First-principles data

Pb3Sn3Se2Te4 (space group C2/m, monoclinic) by DFT-r2SCAN (remark: doubtful: the gap is so narrow that the bands may be inverted) => conduction-band effective mass 0.12 m_e
Pb2Zn6Se4Te3S (space group Fmm2, orthorhombic) by DFT-r2SCAN (remark: doubtful: two programs disagree under PBEsol) => conduction-band effective mass 0.41 m_e
SnBi4S7 (space group Cm, monoclinic), uniaxially strained by -3% along [100] by DFT-PBEsol (remark: doubtful: the gap is so narrow that the bands may be inverted) => conduction-band effective mass 0.19 m_e
Ba2SnOS3 (space group Immm, orthorhombic) by DFT-PBEsol => conduction-band effective mass 0.30 m_e
Pb3Hg3S2Se4 (space group Cm, monoclinic) by DFT (LDA) => conduction-band effective mass 0.32 m_e
Pb3ZnSTe3 (space group R3m, rhombohedral), at the lattice parameters of Cd3ZnSTe3 by DFT (LDA) (remark: doubtful: a control may not isolate what it is meant to, or may not be quite as described) => conduction-band effective mass 0.29 m_e
KBiSTe (space group Cm, monoclinic) by AK13 => conduction-band effective mass 0.63 m_e
Li9BiSb2 (space group Immm, orthorhombic), biaxial ε∥ = -0.75%, (001) plane by DFT-PBEsol (remark: doubtful) => conduction-band effective mass 0.36 m_e
BeMg2Te3 (space group Cmc21, orthorhombic) by DFT-r2SCAN (remark: doubtful) => conduction-band effective mass 0.44 m_e
CsLaSn2O6 (space group P4/mmm, tetragonal) by vdW-DF => conduction-band effective mass 0.18 m_e
C4H8N2O2Se (space group P-1, triclinic), at 3 gigapascals by rVV10 (remark: doubtful) => conduction-band effective mass 3.02 m_e
Rb2PbS2 (space group Ibam) by AK13 => conduction-band effective mass 2.04 m_e